DFT results

Crystal & System & Method & Remark & ΔE$_{seg}$ for the most stable segregation site, bulk Cu substitutional reference (negative = attractive) [eV] \\
\hline
titanium solute at the Σ11[1$\bar{1}$0](113) symmetrical tilt grain boundary in face-centered cubic copper & one impurity atom per 0.85 nm² & GGA-PBEsol & the same calculation in r2SCAN missed its lab check & -0.18 \\